Calculated properties

NaAcS2 [I41/amd] was studied in r2SCAN+rVV10, where its formation energy equals -2.11 eV per atom.

Within DFT-r2SCAN, Sr3Ga3SbSi2O14 [P321] is found to have an electrons per atom (filled shells, Ga 4s) of 0.5, a band centre from the valence band top (filled shells, Ga 4s) of -5.52 eV, an electrons per atom (filled shells, Ga 4p) of 0.8, a band centre from the valence band top (filled shells, Ga 4p) of -3.23 eV, an electrons per atom (filled shells, Sb 5s) of 0.7 and a band centre from the valence band top (filled shells, Sb 5s) of -7.31 eV.

Within DFT-r2SCAN, Mg2FePt9 [P4/mmm] is found to have a net magnetic moment of 0.00 μB per atom.

C7H9CoNO7 [P-1] was studied in r2SCAN+U+rVV10, where its bulk modulus equals 40 GPa.

Within DFT-r2SCAN, La2InAl2 [P4/mbm] is found to have an absorption of a small sphere in water (400 to 700 nm) of 15 μm²/μm³ and an absorption of a small sphere in water (700 to 1350 nm) of 4.1 μm²/μm³.

Within DFT-r2SCAN, Mg2Ir3PtSi4 [P-4m2] is found to have a states at the Fermi level of 0.34 per eV per atom.

Within DFT-HSE06, Na2Y2ZrSe6 [C2/m] is found to have a calculated least direct gap of 2.61 eV, a calculated band gap with spin-orbit coupling of 1.95 eV and a calculated least direct gap with spin-orbit coupling of 2.59 eV.

ScMn6Si6 [P6/mmm] was studied in DFT-r2SCAN, where its elastic constant (C11) equals 327 GPa, its elastic constant (C12) equals 77.6 GPa, its elastic constant (C13) equals 65.7 GPa, its elastic constant (C33) equals 405 GPa and its elastic constant (C44) equals 117 GPa.